[MS1] SrAg2GeSi (space group Fmm2): density of electronic states g(E) within roughly 0.4 eV on either side of the Fermi level = 0.308 states/eV per atom
[r2SCAN] Mg2Cu3P (space group R-3m), on the lattice of Mg2Cu3As: avg. NN distance r_NN = 2.640 Å, mean distance d_avg of the 6 nearest atoms from the P site = 2.494 Å